r²SCAN predicts that Al2C2NbTi3 in P3m1 has an E_form of -0.76 eV per atom.
HSE06 predicts that CuO5Ti2 in C2/c has an E_form of -2.53 eV per atom.
r²SCAN predicts that AsO4SrTl in P2_12_12_1 has an E_form of -2.00 eV per atom.
r²SCAN gives HgTm in Pm-3m an E_form of -0.58 eV per atom.
r²SCAN gives Sc3SiTe2 in I4/mmm an E_form of -1.14 eV per atom.
HSE06 gives Mg2N3Nb in Cc an E_form of -1.08 eV per atom.
r²SCAN gives Ni6SiB2 in Immm an E_form of -0.35 eV per atom.
r²SCAN gives Ac2BiTe in Pmmn an E_form of -1.55 eV per atom.